Simulation summary

With r2SCAN+D3(BJ), we obtain for Pt$_3$TeS$_3$Se$_2$ (space group P3m1) a cell parameter a of 3.698 angstrom, a lattice constant c of 15.28 angstrom, a theoretical density of 8.876 g/cc and a mean nearest-neighbour (NN) spacing of 2.473 angstrom. With N12, we obtain for MgCd2O3 (space group P-3m1) (+1.5% biaxial strain in the (0001) plane) a volume per atom of 12 A^3/atom.